[r2SCAN+rVV10] C16H12ClN3S (space group P-1): ⟨V_Bader⟩(C) = 10.0 Å³, ⟨V_Bader⟩(H) = 6.4 Å³, ⟨V_Bader⟩(N) = 15.5 Å³, ⟨V_Bader⟩(S) = 22.7 Å³, ⟨V_Bader⟩(Cl) = 31.9 Å³